crystal & symmetry & method & result \\
\hline
YMnFe$_4$ & No. 216 & r2SCAN & PDOS(E$_{F}$) of yttrium 4d orbitals per eV per atom of Y 0.74; PDOS(E$_{F}$) of manganese 3d orbitals per eV per atom of Mn 0.99; PDOS(E$_{F}$) of iron 3d orbitals per eV per atom of Fe 0.96 \\
In$_{2}$ZnBa$_{3}$ & Cmmm & r2SCAN & PDOS(E$_{F}$) of barium 5d orbitals per eV per atom of Ba 0.69; PDOS(E$_{F}$) of zinc 3d orbitals per eV per atom of Zn 0.004; PDOS(E$_{F}$) of indium 5s orbitals per eV per atom of In 0.048; PDOS(E$_{F}$) of indium 5p orbitals per eV per atom of In 0.85 \\